DFT results

LaLuNb2O8 (I-4), at the lattice parameters of LaScNb2O8 | DFT (PBEsol) | calculated band gap: 3.85 eV
ordered Lu2TiMg0.5Zn0.5N (I4/mmm), at the lattice parameters of Sc4Ti2MgZnN2 | r2SCAN meta-GGA (remark: without LO-TO splitting) | ω_max(Γ): 606 cm^-1
In2SSe2 (Imm2) | PET-OMat-S (machine-learned potential) | lowest Γ-point phonon frequency excluding acoustic modes (imaginary reported as negative): 56.17 cm^-1 | mean κ_lat (T = 300 K): 2.435 W/(m·K) | directionally averaged lattice thermal conductivity at room temperature without isotope scattering: 2.461 W/(m·K)
FeGa2Si (P63/mmc), -1.2% biaxial strain in the (0001) plane | WC | atomic volume: 13.4 Å³/atom